DFT results

The B<sub>Al</sub>-Zr<sub>Al</sub> associate in wurtzite aluminium nitride (q = 0, S = 1/2, approximately C1 symmetry) was studied in DD-PBE0 on HSE06 geometries, where its net spin on all the Al atoms equals 0.18 electrons, its net spin on all the B atoms equals 0.02 electrons, its net spin on all the N atoms equals 0.24 electrons and its net spin on all the Zr atoms equals 0.57 electrons. The Al<sub>Sn</sub>-Ta<sub>Sn</sub> associate in tetragonal rutile stannic oxide (spin-1/2 center with charge +1, near-Cs symmetry) was studied in r2SCAN on HSE06 geometries, where its net spin on all the Al atoms equals -0.01 electrons, its net spin on all the O atoms equals 1.03 electrons, its net spin on all the Sn atoms equals -0.02 electrons and its net spin on all the Ta atoms equals 0.00 electrons. The Al<sub>In</sub>-Mo<sub>In</sub> associate in bixbyite indium sesquioxide (space group No. 206) (charge +1, spin 1, on the In site with 6 O at a mean 2.18 Å and the In site with 6 O at a mean 2.19 Å, about C1 symmetry) was studied in hybrid DFT (HSE06), where its net spin on all the Al atoms equals 0.01 electrons, its net spin on all the In atoms equals 0.05 electrons, its net spin on all the Mo atoms equals 1.64 electrons and its net spin on all the O atoms equals 0.30 electrons. Within DD-PBE0 on HSE06 geometries, the Ge<sub>Al</sub>-Y<sub>Al</sub> associate in sapphire (aluminium oxide) (q = 0, S = 1/2, approximately C3 symmetry) (remark: this charge is never the stable one) is found to have a net spin on all the Al atoms of 0.02 electrons, a net spin on all the Ge atoms of 0.40 electrons, a net spin on all the O atoms of 0.59 electrons and a net spin on all the Y atoms of 0.00 electrons. Al on Ga's site next to Mg on Ga's site in β-Ga2O3 (space group C2/m) (charge +1, spin 1, on the Ga site with 6 O at a mean 2.00 Å and the Ga site with 6 O at a mean 2.00 Å, about C1 symmetry) was studied in hybrid DFT (HSE06), where its net spin on all the Al atoms equals -0.01 electrons, its net spin on all the Ga atoms equals -0.02 electrons, its net spin on all the Mg atoms equals -0.01 electrons and its net spin on all the O atoms equals 2.04 electrons. Within r2SCAN on HSE06 geometries, the Al<sub>Hf</sub>-W<sub>Hf</sub> associate in ordered Hf<sub>0.5</sub>Zr<sub>0.5</sub>O<sub>2</sub> (space group No. 7) (polar orthorhombic phase, Hf/Zr in alternating (001) planes, q = -1, S = 1, approx. C1 symmetry) is found to have a net spin on all the Al atoms of 0.00 electrons, a net spin on all the Hf atoms of 0.03 electrons, a net spin on all the O atoms of 0.42 electrons, a net spin on all the W atoms of 1.47 electrons and a net spin on all the Zr atoms of 0.08 electrons.